First-principles data

monoclinic Rb2WCl6 (C2/m), (110) surface, terminated by RbCl3 over W, from the bulk band edges | r2SCAN+U+rVV10 | electron affinity: 4.4 eV
corundum (aluminium oxide), O–O defect pair (O_i–O_i) | r²SCAN (remark: O_i–O_i(-4) may not be converged) | (2−/4−) transition level above the valence band: 3.77 eV
NiSi (Pmmn), (110) surface, ending in NiSi over NiSi | r²SCAN | perpendicular relaxation of the outermost nickel atoms away from the slab's central plane: -0.06 Å | perpendicular relaxation of the outermost silicon atoms away from the slab's central plane: 0.06 Å
orthorhombic In2O3 (indium sesquioxide) (Pbcn), In vacancy (VIn) | r2SCAN with HSE06 band edges (remark: further charges may be stable) | PL FWHM (300 K, electron capture, initial charge +2): 0.54 eV